DFT results

We ran PBE0@PBE on the (001) face of rutile SnO2 (slab thickness = 4.8 Å) and found that its calculated smallest valence-to-conduction band gap at the same k-point is 3.006 eV. As measured, bulk SnO2 (rutile, P42/mnm) has a band gap of 3.6 eV (single crystal).
When Mg_Zn in B2 ZnCu (1/16 substitution) is calculated with r²SCAN, the electronic density of states near the Fermi level (within about 0.4 eV) is 0.245 states/eV per atom.